First-principles data

Al2La2O2Se3S (Pmc2_1, #26); SevenNet-0 (machine-learned potential) (remark: without LO-TO splitting); highest zone-center phonon frequency 724 cm⁻¹